First-principles data

Nb on Mo's site beside an adatom of H in free-standing monolayer 2H-MoSe2 by r²SCAN+rVV10 (remark: the same atoms are lower as another defect; a lower bound, as the guest's own compounds aren't counted; not checked against measurements) => Mo-rich neutral formation energy relative to bcc Nb for Nb and gas-phase H2 for H -0.05 eV, Se-rich neutral formation energy relative to bcc Nb for Nb and gas-phase H2 for H -2.09 eV
Sb_Se in free-standing monolayer 1T-PtSe2 by r²SCAN+rVV10 (remark: a lower bound, as the guest's own compounds aren't counted; not checked against measurements) => defect formation energy in the neutral charge state, Pt-rich limit, elemental solid Sb reference 0.58 eV, defect formation energy in the neutral charge state, Se-rich limit, elemental solid Sb reference 1.11 eV
free-standing 2H-MoS2 monolayer with an S interstitial inside the layer by r²SCAN+rVV10 (remark: the same atoms are lower as another defect; not checked against measurements) => neutral defect formation energy (α-sulfur reference) 6.34 eV, ΔEf, neutral charge state, Mo-rich conditions 7.72 eV, ΔEf, neutral charge state, S-rich conditions 6.34 eV
W-site Zr paired with a neighbouring Se vacancy in free-standing ML 2H-WSe2 by r²SCAN+rVV10 (remark: not checked against measurements) => formation energy when neutral (from hcp Zr, bcc W and solid Se) 1.52 eV
Bi adatom on free-standing monolayer h-BN by rev-vdW-DF2 (remark: not checked against measurements) => E_f(q = 0), referenced to bulk Bi 2.60 eV
CH on P's site in free-standing monolayer phosphorene by r²SCAN+rVV10 (remark: not checked against measurements) => formation energy when neutral (from graphite, H2 gas and black P) 0.53 eV, formation energy when neutral (with P from the monolayer itself and the rest from the elements) 0.63 eV
W adatom on free-standing monolayer 2H-MoTe2 by rev-vdW-DF2 (remark: the same atoms are lower as another defect; not checked against measurements) => formation energy of the neutral defect relative to bulk bcc W 6.97 eV
W-substitutional Ta in freestanding ML 2H-WS2 by HSE (remark: a lower bound, as the guest's own compounds aren't counted; not checked against measurements) => formation energy in charge state 0, W-rich conditions, with Ta in equilibrium with bcc Ta -0.50 eV, formation energy in charge state 0, S-rich conditions, with Ta in equilibrium with bcc Ta -3.25 eV
interstitial Pt inside the layer in free-standing monolayer 1T-PtS2 by r²SCAN+rVV10 (remark: the same atoms are lower as another defect; not checked against measurements) => E^f[D^0] with fcc Pt as the Pt reservoir 2.90 eV, ΔEf, neutral charge state, Pt-rich conditions 2.90 eV, ΔEf, neutral charge state, S-rich conditions 4.00 eV
P on Sn's site in free-standing monolayer 1T-SnS2 by rev-vdW-DF2 (remark: a lower bound, as the guest's own compounds aren't counted; not checked against measurements) => E_f (q = 0), Sn-rich, μ_P from black P 1.84 eV, E_f (q = 0), S-rich, μ_P from black P 0.73 eV
tellurium atom replacing gallium in a free-standing GaTe monolayer by rev-vdW-DF2 (remark: not checked against measurements) => E_f (q = 0) vs. solid Te and solid Ga 2.18 eV, ΔEf, neutral charge state, Ga-rich conditions 2.75 eV, ΔEf, neutral charge state, Te-rich conditions 1.60 eV
silicon atom replacing selenium in a free-standing InSe monolayer by rev-vdW-DF2 (remark: not checked against measurements) => formation energy when neutral (from diamond-structure Si and solid Se) 2.90 eV